DFT results

cubic yttrium oxide (space group Ia-3), complex of silicon incorporated on the yttrium sublattice and a vacant oxygen site (SiY–VO), charge state -1, C1 symmetry
functional: r²SCAN
average distance between the defect Si atom and 2 neighboring O atoms: 1.725 Å
total spin moment m_spin: 0 μB